Simulation summary

crystal & case & method & remark & ¹⁷O quadrupole coupling C_Q (eQV_zz/h) [MHz] & electric field gradient asymmetry parameter \\
\hline
non-crystalline InGaZnO4 & O atom (bonded to 1 In, 1 Ga and 2 Zn; 2.68 Å from the defect) at interstitial H (charge -1; as H on metal; nearest metals Ga at 1.7 Å, Zn at 1.7 Å, Zn at 2.8 Å, Ga at 3.1 Å and Zn at 3.2 Å) & r2SCAN & such values missed their lab check; a learned potential made the glass; usually not the lowest form at this charge & -1.91 & 0.58 \\